Simulation summary

HfZr3Ti2Ni2 (space group I4mm) was studied in optB88-vdW, where its density of states N(E) averaged over approximately EF ± 0.4 eV equals 1.080 states/eV per atom.
A neutral scandium-site vacancy (v_Sc) in ScV3B8 (space group P6/mmm) (simulation box of 48 atoms) was studied in hybrid DFT (HSE06), where its density of states N(E) averaged over approximately EF ± 0.4 eV equals 0.241 states/eV per atom.
Au4InSi (space group P-1) was studied in DFT-PBEsol, where its density of states N(E) averaged over approximately EF ± 0.4 eV equals 0.313 states/eV per atom.
Sn substituting for Ga in Y5Ir2Ga (space group Fmmm) (1 in 4) was studied in hybrid DFT (HSE06), where its density of states N(E) averaged over approximately EF ± 0.4 eV equals 0.764 states/eV per atom.
Within DFT (LDA), HfZrTi6Mn4 (space group I4/mmm) is found to have a density of states N(E) averaged over approximately EF ± 0.4 eV of 1.255 states/eV per atom.
Within DFT (LDA), Sc3PtZn3Si2 (space group P31m) is found to have a density of states N(E) averaged over approximately EF ± 0.4 eV of 0.417 states/eV per atom.
A neutral lanthanum-site vacancy (V_La) in LaPtCu4 (space group F-43m) (simulation box of 24 atoms) was studied in DFT-PBEsol, where its density of states N(E) averaged over approximately EF ± 0.4 eV equals 0.407 states/eV per atom.
Within MVS, anti-Th3P4-type Yb4As3 is found to have a density of states N(E) averaged over approximately EF ± 0.4 eV of 0.601 states/eV per atom.
Within DFT-PBEsol, gallium at the aluminum position (Ga_Al) (site 4 of 4) in Pt3Ni4Al7 (space group P4/mmm) (14.3% Ga-doped) is found to have a density of states N(E) averaged over approximately EF ± 0.4 eV of 0.416 states/eV per atom.
Manganese at the zirconium position (Mn_Zr) in ZrSi2 (space group C2/c) (1/10 substitution) was studied in HSE12s, where its density of states N(E) averaged over approximately EF ± 0.4 eV equals 0.176 states/eV per atom, its spin polarization P close to the Fermi level equals 4.25 %, its net μ_spin per cell equals 4.511 μB and its largest on-site spin moment equals 4.320 μB.
Within r2SCAN+SOC, a neutral As vacancy (site 2 of 2) in In2Al2NAs3 (space group Amm2) (32-atom cell) is found to have a density of states N(E) averaged over approximately EF ± 0.4 eV of 0.083 states/eV per atom.
Nb3Mn5Co3Al (space group P3m1) was studied in DFT-PBEsol, where its density of states N(E) averaged over approximately EF ± 0.4 eV equals 1.199 states/eV per atom.
Ag3ClF5 (space group Imm2) was studied in rev-vdW-DF2, where its density of states N(E) averaged over approximately EF ± 0.4 eV equals 0.665 states/eV per atom.
Within DFT (r2SCAN), a substitutional gallium impurity (Ga_Ag) (site 2 of 2) in 4H hexagonal Ag (6.25% Ga-doped) is found to have a density of states N(E) averaged over approximately EF ± 0.4 eV of 0.303 states/eV per atom.
Within hybrid DFT (HSE06), cadmium at the gallium position (Cd_Ga) (9-fold site) in YPd6Ga4 (space group P-6m2) (1/12 substitution) is found to have a density of states N(E) averaged over approximately EF ± 0.4 eV of 0.330 states/eV per atom.
Within DFT-PBEsol, lutetium at the scandium position (Lu_Sc) (6-fold site) in Sc5InAl2 (space group I4/mcm) (1/20 substitution) is found to have a density of states N(E) averaged over approximately EF ± 0.4 eV of 1.065 states/eV per atom.
Titanium at the hafnium position (Ti_Hf) in HfRuGa5 (space group P4/mmm) (1/4 substitution) was studied in r2SCAN+SOC, where its density of states N(E) averaged over approximately EF ± 0.4 eV equals 0.355 states/eV per atom.
Within DFT (r2SCAN), a neutral iron-site vacancy (V_Fe) (site 3 of 3) in Fe7Ga (space group I4/mmm) (simulation box of 32 atoms) is found to have a density of states N(E) averaged over approximately EF ± 0.4 eV of 0.592 states/eV per atom, a spin polarization P close to the Fermi level of -44.87 %, a net μ_spin per cell of 69.54 μB and a largest on-site spin moment of 2.839 μB.
Within MS1, Sr6N2OF3 (space group C2/m) is found to have a density of states N(E) averaged over approximately EF ± 0.4 eV of 0.245 states/eV per atom.
Co5CuAl6 (space group Cmmm) was studied in BLYP, where its density of states N(E) averaged over approximately EF ± 0.4 eV equals 0.554 states/eV per atom and its largest on-site spin moment equals 0.004 μB.
Within DFT (LDA), GeSi13C2 (space group Cm) is found to have a density of states N(E) averaged over approximately EF ± 0.4 eV of 0.118 states/eV per atom.
Nickel at the platinum position (Ni_Pt) (site 1 of 4) in Pt9Zn2Sn (space group P4/mmm) (1/18 substitution) was studied in DFT (r2SCAN), where its density of states N(E) averaged over approximately EF ± 0.4 eV equals 0.697 states/eV per atom.
Within rVV10, Sc2GeSe4 (space group R3m) is found to have a density of states N(E) averaged over approximately EF ± 0.4 eV of 0.188 states/eV per atom.
Within DFT (LDA), a neutral selenium-site vacancy (V_Se) in Y8NSe3S3 (space group R-3m) (simulation box of 30 atoms) is found to have a density of states N(E) averaged over approximately EF ± 0.4 eV of 0.449 states/eV per atom.
Ga substituting for Ge (5-fold site) in Ca2Zn4AlGe3 (space group P-4m2) (1 in 12) was studied in BEEF-vdW, where its density of states N(E) averaged over approximately EF ± 0.4 eV equals 0.213 states/eV per atom.
A neutral zinc-site vacancy (V_Zn) in Au5Ag4Zn4 (space group P-1) (simulation box of 26 atoms) was studied in hybrid DFT (HSE06), where its density of states N(E) averaged over approximately EF ± 0.4 eV equals 0.260 states/eV per atom.
Within DFT-PBEsol, a neutral iron-site vacancy (V_Fe) (next to 4 Fe, 3 Ga and 1 Ir) in Fe6IrGa (space group R-3m) (simulation box of 32 atoms) is found to have a density of states N(E) averaged over approximately EF ± 0.4 eV of 0.859 states/eV per atom, a spin polarization P close to the Fermi level of -11.74 %, a net μ_spin per cell of 56.76 μB and a largest on-site spin moment of 2.545 μB.
Cadmium at the silver position (Cd_Ag) (next to 5 Ag and 5 Sc) in Sc2AuAg3 (space group P4mm) (1/12 substitution) was studied in r2SCAN+rVV10, where its density of states N(E) averaged over approximately EF ± 0.4 eV equals 0.350 states/eV per atom.
Yttrium at the rhodium position (Y_Rh) in WRh3 (space group P63/mmc) (1/18 substitution) was studied in r2SCAN+SOC, where its density of states N(E) averaged over approximately EF ± 0.4 eV equals 0.729 states/eV per atom.
Mg2Ir2Al (space group Immm) was studied in r2SCAN-L, where its density of states N(E) averaged over approximately EF ± 0.4 eV equals 0.391 states/eV per atom.
Within N12, neutral copper on the aluminum site (Cu_Al) in RhPdCuAl (space group F-43m) (simulation box of 32 atoms) is found to have a density of states N(E) averaged over approximately EF ± 0.4 eV of 0.502 states/eV per atom.
Within r2SCAN+SOC, silver at the magnesium position (Ag_Mg) in MgSc3Ru2 (space group P4/mmm) (11.1% Ag-doped) is found to have a density of states N(E) averaged over approximately EF ± 0.4 eV of 0.564 states/eV per atom.